crystal; system; method; remark; electronic contribution to the reaction energy [eV]; Gibbs free energy of reaction at 200 °C and 1 bar partial pressure of each gas [eV]; Gibbs free energy of reaction at 300 °C and 1 bar partial pressure of each gas [eV]; Gibbs free energy of reaction at 400 °C and 1 bar partial pressure of each gas [eV]
reaction Sc(Me-amd)Cp2(g) + 1/2 Si2Cl6(g) → ScSi(s) + 2 CpH(g) + 2 C2H2(g) + N2(g) + 3 HCl(g); Me-amd: N,N'-dimethylacetamidinate; rev-vdW-DF2; this method missed its lab check, putting depositions too far uphill; 10.69; 5.45; 4.50; 3.56
reaction Co(Me-amd)2(g) + 4 SiH3Cl(g) → CoSi2(s) + 2 CH3CHNCH3(g) + 2 SiCl2(g) + 2 HCN(g) + 7 H2(g); Me-amd: N,N'-dimethylacetamidinate; r2SCAN+rVV10//rev-vdW-DF2; this method missed its lab check, putting depositions too far uphill; 4.85; -0.76; -1.77; -2.79
the reaction 1/2 [Cu(Me-amd)]2(g) + HCOOH(g) → Cu(s) + HMe-amd(g) + CO2(g) + 1/2 H2(g); HMe-amd: N,N'-dimethylacetamidine, Me-amd: N,N'-dimethylacetamidinate; rev-vdW-DF2; this method missed its lab check, putting depositions too far uphill; -0.68; -1.46; -1.60; -1.74
1:3 reaction of gaseous TiF4 and Si2H6 yielding one formula unit of solid TiSi2 plus SiF4(g), 3 H2(g) and 3 SiH4(g); -; rev-vdW-DF2; this method missed its lab check, putting depositions too far uphill; -1.86; -3.13; -3.37; -3.60